{"compound": "Mg2HfZrIr4", "space_group": "P4/mmm", "method": "r2SCANh", "volume [Å³/atom]": 16.0}
{"compound": "Rb2MgZn2Sn2S8", "space_group": "C2, monoclinic", "method": "DFT (r2SCAN)", "energy of formation [eV/atom]": -0.98}
{"compound": "NbPd2Pt", "space_group": "Pmn2_1, orthorhombic", "method": "DFT (r2SCAN)", "density [g/cm³]": 13.51, "energy above competing phases [meV/atom]": -12, "cohesive energy [eV/atom]": 5.65, "states at Fermi level [per eV per atom]": 0.43}
{"compound": "BaMn2Bi2", "space_group": "I4/mmm", "method": "r2SCAN+rVV10", "calculated band gap [eV]": 0.42}
{"compound": "BaSrPtGaO2", "space_group": "P4/nmm", "method": "DFT (r2SCAN)", "volume [Å³/atom]": 19.1}
{"compound": "MgPtAl2O6", "space_group": "P-1", "method": "DFT (r2SCAN)", "density [g/cm³]": 6.42, "energy above competing phases [meV/atom]": 57, "cohesive energy [eV/atom]": 5.57}
{"compound": "LaDyO2Cl2", "space_group": "P4/nmm, tetragonal", "system": "gap: HSE06, wavelength: 420, thickness: 500", "method": "r2SCAN+rVV10 with independent particles and HSE06's gap, at long wavelengths", "long-wave refractive index by independent particles": 1.98, "long-wave birefringence by independent particles": 0.028}
{"compound": "CrTiNb10Te16", "space_group": "Pm, monoclinic", "method": "DFT (r2SCAN)", "bulk modulus [GPa]": 53}